r²SCAN ΔSCF on r²SCAN+rVV10 geometries gives a Si atom (in Br3Si; bonded to 3 Br, and to O of the surface) of reacted SiBr4 (split into Br3Si (on Hf and O) and Br (on Hf)) on clean (-111) face of HfO2 in the monoclinic phase (coverage 0.76 per nm²) (remark: not checked against measurements; other products may be lower) a shift in Si 2p3/2 core ionisation energy relative to silicon attached to 4 Br in SiBr4 gas of -0.95 eV, an initial-state component of the Si 2p3/2 binding energy shift with respect to Si coordinated by 4 Br atoms in gaseous SiBr4 of -0.10 eV and a screening contribution to the Si 2p3/2 binding energy shift with respect to Si bound to 4 Br atoms in gaseous SiBr4 of -0.85 eV.
HSE gives C on Al's site next to Ge on Al's site in alpha-Al2O3 (R-3c) (charge -1, spin 1/2, about C3 symmetry, nucleus: Ge with 3 O at 1.89 Å and 1 C at 1.91 Å, part of the defect and with the most spin) (remark: this charge is never the stable one; the isotropic part lacks core polarization) an isotropic ⁷³Ge hyperfine constant of -877 MHz and a ⁷³Ge anisotropic hf coupling A_aniso (A∥ = A_iso + 2A_aniso) of -20.6 MHz.
r²SCAN+rVV10 gives the reaction O-H* + Ti(OMe)4 → O-Ti(OMe)3* + MeOH (first ligand exchange) on α-cristobalite SiO2(101) at a hydroxyl coverage of 4.9 nm⁻² (one OH per silanol Si) (1.63 nm² cell) (remark: so low a frequency is only rough) a lower bound on the imaginary frequency of the transition state of 159 cm⁻¹.